Calculated properties

Compound; Case; Method; Remark; Electrostatic potential difference (vacuum above minus vacuum below) [mV]; Rigid-layer shear (C) mode frequency [1/cm]; Layer-breathing mode (LBM) frequency for rigid layers [1/cm]
SnSSe(S-Sn-Se)/SnSe2 in AbC AbC stacking, SnSSe on top and its atoms listed from the bottom; sites lettered from the bottom, anions in capitals, strained to a common lattice; rev-vdW-DF2; not checked against measurements; 163.8; 20.4; 27.7
bilayer of GaSe-type Ga2SSe (S-Ga-Ga-Se from the bottom) on GaS in AbbA BccB stacking; sites lettered from the bottom, anions in capitals, strained to a common lattice; optB86b-vdW; not checked against measurements; 238.2; 15.8; 28.9